Calculated properties

We ran ωB97M-V/C-PCM//B3LYP-D4 on F⁻ attack on a ScF$_{2}$(H$_{2}$O)-NHSc(OH)$_{2}$(H$_{2}$O) cluster representing ScN with Sc–N bond rupture in aqueous medium (3 additional explicit water molecules, 1 M etchant, pathway in which the metal first binds the incoming group) (remark: this method missed its lab check; the metal has fewer neighbors than in many solids, so may react far more easily than its film; the metal may hold too few waters; ωB97M-V's barriers on metals are below measured ones; forms with a further bridge, which can be much lower, were left out) and found that its largest free energy barrier at 25 °C measured from the reactants or any preceding minimum is 51.8 kJ mol⁻¹ and its log10 of the Eyring rate constant per bond (s⁻¹) at 25 °C and 1 M etchant is 3.7.
We ran PBE0-D3(BJ)/SMD//B3LYP-D4 on the aqueous cleavage of the In-N bond of In(OH)F(H2O)-NHIn(OH)2(H2O) (a cluster model of InN) by OH⁻ (3 further explicit waters, etchant at 1 mol/L, hydrolysis) (remark: this method missed its lab check; the metal has fewer neighbors than in many solids, so may react far more easily than its film; the metal may hold too few waters; ωB97M-V's barriers on metals are below measured ones; forms with a further bridge, which can be much lower, were left out) and found that its largest free energy barrier at 25 °C measured from the reactants or any preceding minimum is 54.6 kJ mol⁻¹ and its log10 of the Eyring rate constant per bond (s⁻¹) at 25 °C and 1 M etchant is 3.2.
When the Si(SiH$_{3}$)$_{3}$–Cl + H$_{3}$PO$_{4}$ reaction in water (Si–Cl cleavage, cluster model of Si following a halogen etch) (3 additional explicit water molecules, 1 M etchant, associative mechanism) is calculated with LC-ωPBE-D3(BJ)/SMD//B3LYP-D4 (remark: this method missed its lab check; rough, as its top isn't a saddle), the largest free energy barrier at 25 °C measured from the reactants or any preceding minimum is 53.0 kJ mol⁻¹ and the log10 of the Eyring rate constant per bond (s⁻¹) at 25 °C and 1 M etchant is 3.5.
We ran ωB97M-V/SMD//B3LYP-D4 on the combined attack of H$_{3}$PO$_{4}$ and H$_{3}$O⁺ on B(OH)F–OSi(OH)$_{3}$ with B–O bond rupture in water (molecular model of borosilicate glass) (explicit solvation by 3 extra waters, 1 molar etchant in preassociated form, associative channel, distinct from the lowest channel identified) (remark: this method missed its lab check) and found that its largest free energy barrier at 25 °C measured from the reactants or any preceding minimum is 56.8 kJ mol⁻¹.
When the aqueous cleavage of the Si-N bond of Si(NH2)2(OH)-NHSiH3 (a cluster model of silicon nitride) by HF2⁻ (1 further explicit water, etchant at 1 mol/L, an alternative to the lowest path found, associative path) is calculated with DLPNO-CCSD(T)/CBS//B3LYP-D4 plus ωB97M-V/SMD solvation (remark: this method missed its lab check; with so few waters the barrier may be far off; ωB97M-V's Si-N barriers are far below those from measured etch rates), the largest free energy barrier at 25 °C measured from the reactants or any preceding minimum is 75.5 kJ mol⁻¹.
When H$_{2}$O$_{2}$ oxidation of the Si-Si bond in Si(OH)$_{3}$-Si(OH)$_{3}$, a cluster model of silicon, in water (stepwise oxidative pathway, 1 M etchant, 3 added explicit waters) is calculated with ωB97M-V/C-PCM//B3LYP-D4 (remark: this method missed its lab check), the largest free energy barrier at 25 °C measured from the reactants or any preceding minimum is 88.3 kJ mol⁻¹ and the log10 of the Eyring rate constant per bond (s⁻¹) at 25 °C and 1 M etchant is -2.7.
When Ge–N bond cleavage in GeF$_{3}$-NH$_{2}$ (a cluster model of an oxidized germanium nitride surface) by OH⁻ in aqueous solution (3 additional explicit H₂O, etchant at 1 mol L⁻¹, alternative pathway (associative) rather than the lowest found) is calculated with r2SCAN-D4/SMD//B3LYP-D4 (remark: this method missed its lab check), the largest free energy barrier at 25 °C measured from the reactants or any preceding minimum is 48.9 kJ mol⁻¹.
When the aqueous-phase reaction of F⁻ with Si(SiH$_{3}$)(OH)$_{2}$-SiH$_{3}$ (Si cluster model) that breaks the Si-Si bond (4 additional explicit water molecules, 1 M etchant, associative mechanism) is calculated with ωB97M-V/C-PCM//B3LYP-D4 (remark: this method missed its lab check), the largest free energy barrier at 25 °C measured from the reactants or any preceding minimum is 35.9 kJ mol⁻¹ and the log10 of the Eyring rate constant per bond (s⁻¹) at 25 °C and 1 M etchant is 6.5.
When the Si–Ge bond-breaking reaction in the etching of SiGe by aqueous HF$_{2}$⁻ with NH$_{4}$⁺, modeled by the SiH(GeH$_{3}$)(OH)-GeH$_{3}$ cluster (microsolvated by 3 additional H2O, c(preassociated etchant) = 1 mol/L, associative path) is calculated with ωB97M-V/C-PCM//B3LYP-D4 (remark: this method missed its lab check; ωB97M-V's barriers for Ge and SiGe are far above those from measured etch rates), the largest free energy barrier at 25 °C measured from the reactants or any preceding minimum is 67.4 kJ mol⁻¹ and the per-bond log10 TST rate (rate in s⁻¹) for 1 M preassociated etchant at T = 25 °C is 1.0.
When the reaction in water of the H$_{2}$F$_{3}$⁻ anion with the silicon nitride model compound SiH(OH)$_{2}$-NHSiH$_{3}$ to break the Si–N bond (3 additional explicit water molecules, 1 M etchant, associative mechanism) is calculated with PBE0-D3(BJ)/SMD//B3LYP-D4 (remark: this method missed its lab check; ωB97M-V's Si-N barriers are far below those from measured etch rates), the largest free energy barrier at 25 °C measured from the reactants or any preceding minimum is 47.7 kJ mol⁻¹ and the log10 of the Eyring rate constant per bond (s⁻¹) at 25 °C and 1 M etchant is 4.4.
When the aqueous cleavage of the Si-O bond of Si(OSiH3)3-OSiH3 (a cluster model of SiO2) by OH⁻ with N(CH3)4⁺ (3 further explicit waters, etchant at 1 mol/L, its parts already together, associative path) is calculated with r2SCAN-D4/SMD//B3LYP-D4 (remark: this method missed its lab check), the largest free energy barrier at 25 °C measured from the reactants or any preceding minimum is 51.2 kJ mol⁻¹ and the per-bond log10 TST rate (rate in s⁻¹) for 1 M preassociated etchant at T = 25 °C is 3.8.
We ran LC-ωPBE-D3(BJ)/SMD//B3LYP-D4 on Si–N bond cleavage in Si(NH$_{2}$)$_{2}$(OH)-NHSiH$_{3}$ (silicon nitride cluster model) via acid hydrolysis with aqueous H$_{3}$O⁺ (associative pathway, second alternative to the lowest one located, 4 additional explicit waters, etchant concentration 1 mol/L) (remark: this method missed its lab check; ωB97M-V's Si-N barriers are far below those from measured etch rates) and found that its largest free energy barrier at 25 °C measured from the reactants or any preceding minimum is 64.4 kJ mol⁻¹.
We ran r2SCAN-D4/SMD//B3LYP-D4 on the aqueous-phase hydrolysis of the Si-Ge linkage by water in the Si(GeH$_{3}$)(OH)$_{2}$-GeH$_{3}$ cluster representing SiGe (direct path (no adduct), 1 extra explicit water, pure water) (remark: this method missed its lab check; ωB97M-V's barriers for Ge and SiGe are far above those from measured etch rates) and found that its largest free energy barrier at 25 °C measured from the reactants or any preceding minimum is 79.6 kJ mol⁻¹ and its base-10 logarithm of the per-bond Eyring rate (s⁻¹) in neat water at 25 °C is -1.1.
When the aqueous cleavage of the Zn-O bond of Zn(OH)(H2O)2-OSn(OH)3 (a cluster model of an oxide of In, Ga, Zn or Sn, such as IGZO or ITO) by HF2⁻ (3 further explicit waters, etchant at 1 mol/L, an alternative to the lowest path found, a path on which the metal first binds the new group) is calculated with PBE0-D3(BJ)/SMD//B3LYP-D4 (remark: this method missed its lab check; the metal has fewer neighbors than in many solids, so may react far more easily than its film; the metal may hold too few waters; ωB97M-V's barriers on metals are below measured ones; forms with a further bridge, which can be much lower, were left out), the largest free energy barrier at 25 °C measured from the reactants or any preceding minimum is 45.9 kJ mol⁻¹.
When the aqueous cleavage of the Si-O bond of Si(OH)3-OAl(OH)3⁻ (a cluster model of a silicate of Al) by F⁻ (3 additional explicit water molecules, 1 M etchant, associative mechanism) is calculated with r2SCAN-D4/SMD//B3LYP-D4 (remark: this method missed its lab check; continuum solvation is poor at so high a charge; the metal has fewer neighbors than in many solids, so may react far more easily than its film; the metal may hold too few waters; forms with a further bridge, which can be much lower, were left out), the largest free energy barrier at 25 °C measured from the reactants or any preceding minimum is 80.0 kJ mol⁻¹ and the log10 of the Eyring rate constant per bond (s⁻¹) at 25 °C and 1 M etchant is -1.2.
When Si–Si bond oxidation by H$_{2}$O$_{2}$ in the presence of NH$_{3}$ in water (SiH$_{2}$F-SiH$_{3}$ cluster model of Si) (3 additional explicit waters, 1 M preassociated etchant, alternative (not the lowest) path, multistep oxidation) is calculated with ωB97M-V/SMD//B3LYP-D4 (remark: this method missed its lab check), the largest free energy barrier at 25 °C measured from the reactants or any preceding minimum is 33.4 kJ mol⁻¹.
When the aqueous cleavage of the Hf-O bond of HfF3-OSi(OH)3 (a cluster model of a silicate of Hf) by F⁻ (3 further explicit waters, etchant at 1 mol/L, a path on which the metal first binds the new group) is calculated with r2SCAN-D4/SMD//B3LYP-D4 (remark: this method missed its lab check; the metal has fewer neighbors than in many solids, so may react far more easily than its film; the metal may hold too few waters; ωB97M-V's barriers on metals are below measured ones; forms with a further bridge, which can be much lower, were left out), the largest free energy barrier at 25 °C measured from the reactants or any preceding minimum is 50.4 kJ mol⁻¹ and the log10 of the Eyring rate constant per bond (s⁻¹) at 25 °C and 1 M etchant is 4.0.
When the aqueous oxidation of the Si-Sb bond of SiH2(OH)-SbH2 (a cluster model of antimony-doped silicon) by peracetic acid with HF (3 additional explicit waters, 1 M preassociated etchant, alternative (not the lowest) path, multistep oxidation) is calculated with LC-ωPBE-D3(BJ)/SMD//B3LYP-D4 (remark: this method missed its lab check; rough, as a constrained structure stands in for a saddle), the largest free energy barrier at 25 °C measured from the reactants or any preceding minimum is 94.4 kJ mol⁻¹.
When the aqueous cleavage of the Si-N bond of SiF2-NH in the ring SiF2NH(SiH2NH) (a cluster model of silicon nitride) by HF2⁻ (3 further explicit waters, etchant at 1 mol/L, an alternative to the lowest path found, associative path) is calculated with r2SCAN-D4/SMD//B3LYP-D4 (remark: this method missed its lab check; ωB97M-V's Si-N barriers are far below those from measured etch rates), the largest free energy barrier at 25 °C measured from the reactants or any preceding minimum is 22.9 kJ mol⁻¹.
We ran LC-ωPBE-D3(BJ)/SMD//B3LYP-D4 on the cleavage of the Y–O bond by H$_{3}$PO$_{4}$ in water for the YF$_{2}$(H$_{2}$O)-OY(OH)$_{2}$(H$_{2}$O) cluster model of Y$_{2}$O$_{3}$ (3 additional explicit water molecules, 1 M etchant, pathway in which the metal first binds the incoming group) (remark: this method missed its lab check; rough, as its top isn't a saddle; the metal has fewer neighbors than in many solids, so may react far more easily than its film; the metal may hold too few waters; ωB97M-V's barriers on metals are below measured ones; forms with a further bridge, which can be much lower, were left out) and found that its largest free energy barrier at 25 °C measured from the reactants or any preceding minimum is 36.7 kJ mol⁻¹ and its log10 of the Eyring rate constant per bond (s⁻¹) at 25 °C and 1 M etchant is 6.4.
When the wet-etch step in which aqueous OH⁻ breaks the In-P bond of the InP cluster model In(OH)$_{2}$(H$_{2}$O)-PH$_{2}$ (with 1 more explicit water and 1 M etchant, by hydrolysis) is calculated with LC-ωPBE-D3(BJ)/SMD//B3LYP-D4 (remark: this method missed its lab check; the metal has fewer neighbors than in many solids, so may react far more easily than its film; the metal may hold too few waters; with so few waters the barrier may be far off; ωB97M-V's barriers on metals are below measured ones), the largest free energy barrier at 25 °C measured from the reactants or any preceding minimum is 108.6 kJ mol⁻¹ and the log10 of the Eyring rate constant per bond (s⁻¹) at 25 °C and 1 M etchant is -6.2.
When the water-only wet etch step on an oxidized Mo nitride surface (cluster MoO$_{2}$(OH)-NHMoO$_{2}$OH, Mo-N bond hydrolyzed) (pure-water hydrolysis, 3 explicit water molecules added) is calculated with r2SCAN-D4/SMD//B3LYP-D4 (remark: this method missed its lab check; the metal has fewer neighbors than in many solids, so may react far more easily than its film; the metal may hold too few waters; ωB97M-V's barriers on metals are below measured ones; forms with a further bridge, which can be much lower, were left out), the largest free energy barrier at 25 °C measured from the reactants or any preceding minimum is 6.9 kJ mol⁻¹ and the base-10 logarithm of the per-bond Eyring rate (s⁻¹) in neat water at 25 °C is 11.6.
When the aqueous cleavage of the Si-N bond of Si(OH)2F-NHSiH3 (a cluster model of silicon nitride) by two HF (3 further explicit waters, etchant at 1 mol/L, its parts already together, associative path) is calculated with PBE0-D3(BJ)/SMD//B3LYP-D4 (remark: this method missed its lab check; ωB97M-V's Si-N barriers are far below those from measured etch rates), the largest free energy barrier at 25 °C measured from the reactants or any preceding minimum is 46.8 kJ mol⁻¹ and the per-bond log10 TST rate (rate in s⁻¹) for 1 M preassociated etchant at T = 25 °C is 4.6.
We ran LC-ωPBE-D3(BJ)/SMD//B3LYP-D4 on the oxidation of the Ge–Sn bond in the GeSn cluster model GeH$_{2}$(OH)-SnH$_{3}$ by H$_{2}$O$_{2}$ in aqueous solution (stepwise oxidative pathway, 1 M etchant, 3 added explicit waters) (remark: this method missed its lab check) and found that its largest free energy barrier at 25 °C measured from the reactants or any preceding minimum is 146.0 kJ mol⁻¹ and its log10 of the Eyring rate constant per bond (s⁻¹) at 25 °C and 1 M etchant is -12.8.